DFT results

Within r²SCAN, Pd5HgIn4 (P4/mmm) is found to have a volume of 17.5 Å³ per atom.